a-InGaZnO4 (cooling rate 270 K/ps), O atom (bonded to 2 In and 2 Ga; 3.82 Å from the defect) at interstitial H (charge -1; as a hydroxyl; nearest metals In at 2.6 Å, In at 2.7 Å, Ga at 2.8 Å, In at 2.8 Å and In at 3.0 Å) by r²SCAN (remark: not checked against measurements; a learned potential made the glass; metals trap two of the electrons, and in HSE06 such forms are almost never as stable as charge +1; includes a lasting rearrangement of the glass; without the cell's charged background, about 0.2 eV higher per unit of positive charge; with the core hole its sign may differ) => initial-state O 1s binding-energy shift (relative to its element's mean in the defect-free film) 0.32 eV, initial-state O 1s binding-energy shift (relative to the same atom without the defect) -0.03 eV